Computed values

Compound	System	Theory	Remark	q_Bader(reacting Ga) at the TS [e]	q_Bader(reacting Cl) at the TS [e]
a-SiO2 at a surface coverage of 4.1 OH/nm²	reaction O-H* + O-GaCl2* → (O)2GaCl* + HCl (later ligand exchange; following O-H* + GaCl3 → O-GaCl2* + HCl; the grafted Ga is bonded to one O and one OH of the surface), computational cell spanning 1.45 nm^2	r2SCAN+rVV10	one patch of a glass that a learned potential made; charges from the smooth valence density	1.78	-0.30